Computed values

Crystal	Space group	Case	Functional	Remark	Result
rhombohedral La$_{2}$FeZnO$_{6}$	R$\bar{3}$	-	WC	doubtful: the result may owe much to the strain of another method's geometry	density of states within about 0.4 eV of the Fermi energy 0.419 states/eV per atom; near-E$_{F}$ spin polarization -83.13 %; maximum local spin moment 1.805 Bohr magnetons
(010)-oriented monoclinic NdO$_{2}$ surface	C2/m	4.0 Å thick	HISS	-	conduction band minimum below the vacuum level 0.91 eV
(100)-oriented tetragonal K$_{2}$CdGeSe$_{4}$ surface	I$\bar{4}$2m	7.9 Å thick	HISS	-	conduction band minimum below the vacuum level 3.12 eV
rhombohedral Ti$_{2}$CoNi$_{2}$Si$_{10}$	R$\bar{3}$m	V$_{\mathrm{Ni}}^{0}$ center, 45-atom host supercell	HSE06	-	density of states within about 0.4 eV of the Fermi energy 0.234 states/eV per atom
monoclinic In$_{3}$Ga$_{4}$P$_{5}$As$_{2}$	Cm	F$_{\mathrm{i}}^{0}$ center, 42-atom host supercell	vdW-DF-cx	doubtful	M$_{tot}$ per cell 0.292 Bohr magnetons; maximum local spin moment 0.068 Bohr magnetons
KLi2LuSb2	P-3m1	-	PET-OMAD-S (machine-learned potential)	-	lowest optical phonon frequency at Γ (imaginary shown as negative) 74.61 cm-1
TaFeTe2	P3m1	sheet, 2 layers	HSE06+D3(BJ)	doubtful: the cells may be in different spin or electronic states, so their differences needn't come from the stated change	computed VBM–CBM gap 0.00 eV
tetragonal WO$_{3}$	P4/ncc	Ir$_{\mathrm{W}}$ center, 1 out of 8	GGA-PBEsol	doubtful: the moment doesn't fit the electron count, so bands are partly filled on this k-mesh	computed energy gap between occupied and unoccupied states 0.000 eV
trigonal Hf$_{5}$Mo$_{5}$Ge$_{6}$	P321	Bi$_{\mathrm{Ge}}$ center (next to 2 Ge, 5 Hf and 4 Mo), 1 out of 12	PET-OMAD-S (machine-learned potential)	-	energy of substitution 2.47 eV
orthorhombic Ti$_{5}$TaCo$_{6}$	Cmmm	-	r²SCAN	-	density of states within about 0.4 eV of the Fermi energy 0.675 states/eV per atom; near-E$_{F}$ spin polarization 68.92 %; maximum local spin moment 1.433 Bohr magnetons
tetragonal Nb$_{5}$Te$_{4}$	I4/m	-	SCAN+rVV10	-	density of states within about 0.4 eV of the Fermi energy 0.593 states/eV per atom
(100)-oriented monoclinic SnTe$_{5}$ surface	P2/m	21.9 Å thick	optPBE-vdW	-	work function 5.31 eV
rhombohedral Cd$_{5}$Zn$_{2}$Se$_{3}$Te$_{4}$	R3m	Sb$_{\mathrm{Se}}$ center (site 2 of 3), 1 out of 9	GGA-PBEsol	doubtful	M$_{tot}$ per cell 0.365 Bohr magnetons; maximum local spin moment 0.047 Bohr magnetons
monoclinic W$_{3}$MoS$_{4}$Te$_{4}$	Cm	two-dimensional structure, 1-layer-thick film	HSE06	doubtful: it includes the strain energy of another functional's geometry	E$_{f}$ -0.53 eV atom⁻¹
(311)-oriented L12 PdCu$_{3}$ surface	Pm$\bar{3}$m	5.5 Å thick	r²SCAN	doubtful	density of states within about 0.2 eV of the Fermi energy 0.303 states/eV per atom
monoclinic W$_{2}$V$_{2}$S$_{2}$Te$_{5}$Se	Cm	-	rev-vdW-DF2	-	E$_{f}$ -0.40 eV atom⁻¹